Computed values

Calculations on orthorhombic PtAg2S (110) [Cmcm] with RPBE yield a surface energy of 0.3 J/m^2.

Calculations on monoclinic C2SO4F4 (20-1) [P21/c] with r2SCAN+rVV10 yield a surface energy of 0.1 J/m^2.

With DFT (r2SCAN), we obtain for the (100) surface of ZnBe2S3 [Cmc21] a surface energy of 0.6 J/m^2.

Calculations on orthorhombic Hf2CuGe4 (151) [Cmcm] with DFT (r2SCAN) yield a surface energy of 1.5 J/m^2.